gadolinium nickel silicide GdNiSi$_{3}$ (Cmmm, #65) by DFT (PBE) => net magnetic moment 0.00 μB per atom